DFT results

With DFT (r2SCAN), we obtain for the (110) La21Mn8C12Sb7 surface (space group Fm-3m, #225) (2 Sb termination above 2 La and 4 La) a direction-averaged surface stress (tensile positive) of 0.8 N/m. Calculations on the (001) TmNiGe2 surface (space group Cmcm, #63) (TmNiGe2 termination above TmNiGe2) with DFT (r2SCAN) yield a direction-averaged surface stress (tensile positive) of 2.5 N/m.